Formula & Space group & Functional & Density [g/cm³] & Mean distance to the nearest neighbour [Å] & Lattice constant a [Å] & Lattice constant b [Å] & Lattice constant c [Å] & Mean distance from the Cu site to its 12 nearest neighbours [Å] \\
\hline
ZrCuInAl & Pmmm & r²SCAN & 6.924 & 2.884 & 4.063 & 4.094 & 4.276 & 2.931 \\